Calculated properties

Task: estimate the rev-vdW-DF2 result for the reaction cyclo[C(CH3)CH2CH2CHCH]* → MeCpH* + H* on Hf/N-terminated HfN(100) (MeCpH: 1-methylcyclopentadiene) (remark: this method missed its lab check).
Answer: activation energy from the adsorbed reactant 1.18 eV